First-principles data

DFT (r2SCAN) run on the (130) twin boundary in monoclinic HfO2 (remark: a lower structure may exist) finished: shortest distance between two hafnium atoms = 3.26 Å, d_min(Hf-O) = 1.94 Å, shortest distance between two oxygen atoms = 2.31 Å